Computed values

Formula & Space group & Method & Remark & Result & experiment \\
\hline
Rb4Pd & Cmcm, no. 63 & r2SCAN+rVV10 & - & bulk modulus 4 GPa & - \\
alpha-V2O5 & Pmmn & r2SCAN & - & density 3.39 g/cm³; energy above competing phases 9 meV/atom; cohesive energy 5.83 eV/atom & density 3.36 g/cm³ (293 K), cohesive energy 5.6292 eV per atom (0 K) \\
KScSnS4 & C2/m, no. 12 & HSEsol & - & energy of formation -1.36 eV/atom & - \\
Ca2Ga2O5 & Ima2, no. 46 & DD-r2SCANH with spin-orbit coupling & - & excess of the least direct gap over the band gap by DD-r2SCANH 0.00 eV & - \\
rhombohedral BaTiO3 & - & DD-RSH-CAM with spin-orbit coupling & - & calculated band gap 4.95 eV & BaTiO3 (P4mm): band gap 3.1 eV (undoped, approximate) \\
(0 0 1)-oriented Ti6ReN4 surface & I4/mmm, no. 139 & PBEsol & - & surface energy 1.45 J/m2 & - \\
AlTaO4 & Pbcn, no. 60 & r2SCAN & - & bulk modulus 262 GPa & - \\
(0 1 0)-oriented NaScTi7O16 surface & Pmm2, no. 25 & r2SCAN & perhaps lowered by a distortion & surface energy 0.33 J/m2 & - \\